Simulation summary

tetragonal Ir3ZnIn2 (P4/mmm, tetragonal) was studied in r²SCAN, where its Bader volume averaged over Ir sites equals 19.1 Å3, its Bader volume averaged over Zn sites equals 10.0 Å3 and its Bader volume averaged over In sites equals 13.3 Å3.